Simulation summary

Au1 Cu1 O2 (space group #166) / DFT-r2SCAN / compression modulus 171 GPa